DFT results

ordered Sc0.4In0.4Al0.2N (space group No. 160) (external pressure of 2 GPa) was studied in HSE06, where its calculated minimum direct energy gap equals 3.467 eV.

Na2InScS4 (space group No. 164) was studied in r²SCAN0, where its calculated minimum direct energy gap equals 4.144 eV.

zinc-blende InN was studied in HSE06, where its calculated minimum direct energy gap equals 0.483 eV. In the lab, it shows a band gap of 0.61 eV (zincblende, direct).

Within TASK, Zn3MoN4 (space group No. 31) is found to have a calculated minimum direct energy gap of 3.033 eV.